DFT results

| Formula | Space group | Functional | Remark | Formation energy referenced to the C2/m phases of Au2Cu and Au2Zn [meV atom⁻¹] |
|---|---|---|---|---|
| CuZn2Au6 | P-1, no. 2 | DFT-LDA | doubtful: it includes the strain energy of another functional's geometry | -20.05 |